* CsTcH$_{8}$ (Cc), compare: mixture: LDA theoretical E$_{g}$ (LDA) 2.43 eV
* HoSeF (P4/nmm), compare: structure: LDA (remark: 4f levels left out) theoretical E$_{g}$ (LDA) 0.68 eV